Computed values

Task: estimate the HSE result for the gallium-hydrogen pair (Ga_{Al}–H_{i}) in θ-Al2O3 (charge 0, spin 1/2, on the Al site with 4 O at a mean 1.77 Å, about C1 symmetry, nucleus: O with 1 H at 1.49 Å and 3 Al at 1.79 to 1.93 Å, 1.49 Å from the atom with the most spin) (remark: this charge is never the stable one).
Answer: ¹⁷O HFC principal value Aii (lowest in magnitude) -113 MHz, oxygen-17 hyperfine interaction tensor eigenvalue with the middle absolute value -113 MHz, ¹⁷O principal hyperfine coupling constant (largest in magnitude) -209 MHz and core spin-polarisation contribution to A_iso(¹⁷O) 25.2 MHz